## Y3Zn7Ga4 (space group C2/m), interstitial aluminum atom
r2SCAN results
Al-induced change in net cell magnetic moment (one atom added): 0.00 Bohr magnetons

## NiCu15 (space group P-6m2), interstitial aluminum atom
r2SCAN results
Al-induced change in net cell magnetic moment (one atom added): 0.00 Bohr magnetons

## alpha-Al2O3 (space group R-3c), interstitial Al
r2SCAN results
Al-induced change in net cell magnetic moment (one atom added): 0.00 Bohr magnetons

## AgIn3P2Te2 (space group P-4m2), interstitial aluminum atom
r2SCAN+rVV10 results
Al-induced change in net cell magnetic moment (one atom added): 0.00 Bohr magnetons